DFT results

When hexagonal strontium mercury arsenide (SrHgAs) (P-6m2, #187) is calculated with DFT-HSE06, the volume is 27.6 Å³ per atom. We ran DFT-PBEsol on WMoN2 (P-6m2) and found that its bulk modulus is 386 GPa. When trigonal CoNi₃Au₃In₃ intermetallic (P3m1, #156) is calculated with SevenNet-l3i5 (machine-learned potential), the formation energy is -0.04 eV per atom. When cubic perovskite PbVO₃ is calculated with DFT-PBEsol (remark: doubtful), the largest spin moment on one atom is 0.347 μB. When triclinic MgAs₄O₈ (P-1, #2) is calculated with rev-vdW-DF2, the volume is 13.7 Å³ per atom. When tetragonal Zn₃NbAu₄ intermetallic (P4/mmm, #123) is calculated with DFT-HSE06, the computed band gap is 0.00 eV. When a sheet of AlOCl (aluminum chloride oxide) is calculated with DFT-r2SCAN, the mean distance to the nearest neighbour is 2.006 Å, the height between the outermost atoms is 4.988 Å, the lattice constant a is 3.143 Å, the lattice constant b is 3.618 Å and the mean distance from the Al site to its 6 nearest neighbours is 2.046 Å. We ran vdW-DF3-opt1 on tetragonal AgPbSeF (P4/nmm, #129) and found that its volume is 19.8 Å³ per atom.